First-principles data

Calculations on the band of the Si-O stretch of OH bonded to Si (mixed with the bend of OH bonded to Si; motion of the slab's own bonds; one mode per cell) at the reacting site before the step Hf-O-H* + SiH3(NiPr2) → Hf-O-SiH3* + HNiPr2 (earlier: HfCl4 binds at O-H and loses Cl as HCl, then H2O replaces the grafted group's Cl with OH, releasing HCl (three times)) on low-cristobalite SiO2(101) (single-silanol coverage: 4.9 nm⁻²) (A_cell = 1.6 nm²) with GGA-PBEsol (remark: such values missed their lab check in r2SCAN+rVV10) yield a harmonic wavenumber of 940 cm-1.
With rev-vdW-DF2, we obtain for the cyclo[CCHCHCHCHCH] surface species on platinum (111) a net Bader charge on the adsorbate of 0.07 e, a work function change on adsorption (one adsorbate per 1.29 nm²) of -1.07 eV and a highest harmonic wavenumber of the adsorbate of 3075 cm-1.
Calculations on a germanium atom occupying a silicon lattice site in orthorhombic NiSi [Pnma] with RPBE (remark: not checked against measurements) yield a relaxation volume of 3.2 Å³, a slope of the formation energy with tensile biaxial strain in the (001) plane of -34 meV/% and a slope of the formation energy with tensile strain under uniaxial stress along [100] of -11 meV/%.
With GGA-PBEsol, we obtain for wurtzite-type GaN with lanthanum substituted on 8.33% of the cation sites ((0001) film, ε_xx = ε_yy = -3%, single SQS cell (Ga44La4N48), single ferroelectric domain) (remark: not checked against measurements) an elastic constant C11 of 319 GPa, an elastic constant C12 of 160 GPa, an elastic constant C13 of 117 GPa, an elastic constant C33 of 359 GPa and an elastic constant C44 of 67 GPa.
Calculations on the gas-phase dissociative ionization e⁻ + AlCl(NEtMe) → AlCl⁺ + NEtMe + 2 e⁻ with ωB97M-V//ωB97X-D3(BJ) (remark: not checked against measurements) yield a thermochemical threshold energy at 0 K of 10.94 eV.
With RPBE-D3(0) on r2SCAN+rVV10 geometries, we obtain for an isolated F atom on free-standing pristine single-layer 1H-WS2 (remark: r2SCAN+rVV10 missed the one such barrier measured; the atom probably desorbs more easily than it passes; partly strain, at r2SCAN+rVV10's lattice constant) a barrier to pass through the sheet from where it lands of 3.92 eV.
Calculations on Al(CH2CHCH2)* → Al* + CH2CHCH2* on the Al/Rh-terminated RhAl(110) surface with RPBE//rev-vdW-DF2 (remark: this method puts whole depositions too far uphill) yield a reaction energy (each species adsorbed separately) of 0.44 eV.
Calculations on Ni substituting for Al at the coincidence interface of NiAl(110) with bcc Ta(110) (one antisite atom in 0.70 nm², cells matched 2:3 at the surfaces, in-plane twist 0°, Ta strains 0.1% and 0.1%) with RPBE (remark: the same calculation in r2SCAN missed its lab check; an idealized interface, with no sites tried inside the Ta; the conductor would break within itself first) yield a Rice-Wang change in the work of separation per antisite atom (negative if embrittling) (antisite atom on the Ta fracture surface) of 1.05 eV.
With a collision-limit estimate on PBE0-D3(BJ), we obtain for the gas-phase reaction AlCl3(NCMe) → AlCl3 + MeCN (NCMe: acetonitrile) (remark: not checked against measurements) a log10 of an upper bound on the high-pressure rate constant in s⁻¹ (200 °C) of 4.1, a log10 of an upper bound on the high-pressure rate constant in s⁻¹ (300 °C) of 6.4 and a log10 of an upper bound on the high-pressure rate constant in s⁻¹ (400 °C) of 8.1.
Calculations on a-In-Ga-Zn-O (In:Ga:Zn = 1:3:2) containing an O_i defect (charge 0, as a peroxide ion, with O bonded to Ga at 1.87 Å, Zn at 2.05 Å, and O bonded to Zn at 2.07 Å, In at 2.14 Å) with r2SCAN meta-GGA (remark: a learned potential made the glass) yield a O-O bond length of 1.469 Å, a highest harmonic wavenumber of the defect's atoms, with the host held of 905 cm-1 and a mean Bader charge of that O of -0.71 e.
Calculations on MeSO3H adsorbed on W(110), with half a layer of O in threefold hollows (2×1) (molecularly adsorbed at 0.88 per nm²) with vdW-DF2 (remark: at best metastable, as a reacted form is lower in r2SCAN+rVV10) yield a shortest bond from adsorbate O to surface W of 2.39 Å.
With CCSD(T)//ωB97X-D3(BJ), we obtain for dissociative electron ionisation of an isolated SnFBr molecule giving neutral SnF, Br⁺ and 2 outgoing electrons (remark: not checked against measurements) a thermochemical threshold energy at 0 K of 15.12 eV.